Computed values

W3Al (Pm-3n) by r²SCAN => shear modulus μ 155 GPa, tensile modulus 390 GPa
orthorhombic YMnB2 (Pnma) by r²SCAN => shear modulus μ 112 GPa, tensile modulus 256 GPa
trigonal AgScTe2 (P3m1) by r²SCAN+rVV10 => shear modulus μ 14 GPa, tensile modulus 38 GPa
ScIn3(PO4)4 (P-4m2) by r²SCAN => shear modulus μ 72 GPa, tensile modulus 188 GPa
hexagonal RbSc2Ti3N6 (P63/mmc) by r²SCAN => shear modulus μ 117 GPa, tensile modulus 291 GPa
orthorhombic rhodium vanadate (RhVO4) (Cmcm) by r²SCAN+U => shear modulus μ 56 GPa, tensile modulus 142 GPa
tetragonal Sc2Hf4Pd16Si7 (P4/mmm) by LDA => shear modulus μ 77 GPa, tensile modulus 205 GPa
Na2Si2O5 (Pbam) by r²SCAN => shear modulus μ 37 GPa, tensile modulus 90 GPa [measured: Na2Si2O5 (amorphous): shear modulus 22.9 GPa, Young's modulus 60.3 GPa]
Heusler Pd2MnSn by r²SCAN => shear modulus μ 35 GPa, tensile modulus 98 GPa
Pt5Cd2AlSi7 (P3m1) by r²SCAN => shear modulus μ 25 GPa, tensile modulus 71 GPa
rhombohedral Mg3IrO6 (R-3) by r²SCAN => shear modulus μ 70 GPa, tensile modulus 180 GPa
monoclinic Rb2KHgInTeS3 (P21/c) by r²SCAN => shear modulus μ 9 GPa, tensile modulus 24 GPa
Hf12TlC8Sb8 (R-3m) by r²SCAN => shear modulus μ 35 GPa, tensile modulus 87 GPa
eulytite-type bismuth germanate by r²SCAN => shear modulus μ 45 GPa, tensile modulus 108 GPa
Zr4C2SCl3 (P-3m1) by r²SCAN => shear modulus μ 28 GPa, tensile modulus 70 GPa
Heusler Ru2MnSi by r²SCAN => shear modulus μ 144 GPa, tensile modulus 365 GPa
rhombohedral In3Se2 (R-3m) by r²SCAN+rVV10 => shear modulus μ 21 GPa, tensile modulus 54 GPa
spinel Y2CdSe4 by r²SCAN+rVV10 => shear modulus μ 19 GPa, tensile modulus 51 GPa
cubic TlIn3P4 (P-43m) by r²SCAN => shear modulus μ 33 GPa, tensile modulus 84 GPa
tetragonal Hf2ZrN4 (I-42d) by r²SCAN => shear modulus μ 115 GPa, tensile modulus 290 GPa
tetragonal Mn5Bi (P4/nmm) by r²SCAN => shear modulus μ 16 GPa, tensile modulus 41 GPa
hexagonal V6N7 (P-6m2) by r²SCAN => shear modulus μ 239 GPa, tensile modulus 582 GPa
CsKC4Bi3Se (Pm) by r²SCAN+rVV10 => shear modulus μ 21 GPa, tensile modulus 53 GPa
orthorhombic Ti3O2N2 (Cmmm) by r²SCAN => shear modulus μ 148 GPa, tensile modulus 360 GPa
Re7OsAl8Si8 (I4mm) by r²SCAN => shear modulus μ 167 GPa, tensile modulus 402 GPa
CsTmCdTe3 (Cmcm) by r²SCAN+rVV10 => shear modulus μ 15 GPa, tensile modulus 37 GPa
tetragonal RbCuO (I4/mmm) by r²SCAN => shear modulus μ 12 GPa, tensile modulus 33 GPa
tetragonal NaPt (P4/mmm) by r²SCAN => shear modulus μ 37 GPa, tensile modulus 98 GPa
hexagonal Mg2Ni3Pt (P63/mmc) by r²SCAN => shear modulus μ 62 GPa, tensile modulus 164 GPa
NaBaScWO6 (F-43m) by r²SCAN => shear modulus μ 88 GPa, tensile modulus 224 GPa
tetragonal ThSiTe (I4/mmm) by r²SCAN+rVV10 => shear modulus μ 48 GPa, tensile modulus 120 GPa
tetragonal CaLa2Ga (P4/mmm) by r²SCAN => shear modulus μ 23 GPa, tensile modulus 57 GPa